Calculated properties

Compound, Symmetry, Method, Colour CIELAB (L*), Colour CIELAB (a*), Colour CIELAB (b*), Colour CIELAB (C*)
NaCu3MnS4, P-43m, r²SCAN, 49, -3, -14, 15
ZrCoP, "P63/mmc, hexagonal", r²SCAN, 71, 3, 6, 6
Sr2CaAg2Al7, "R-3m, rhombohedral", r²SCAN, 81, 1, 1, 1
HfZrZn17, "R3m, rhombohedral", r²SCAN, 80, 1, 0.00, 1
NiPdCuZn, F-43m, r²SCAN, 83, 0.00, 5, 5
Ti3CuO, "Cmcm, orthorhombic", r²SCAN, 78, 2, 2, 3
Y4Cu3Zn, "Pmmm, orthorhombic", r²SCAN, 70, 1, 4, 5
Ca3AuAl3Sn2, "P-62m, hexagonal", r²SCAN, 81, 0.00, 3, 3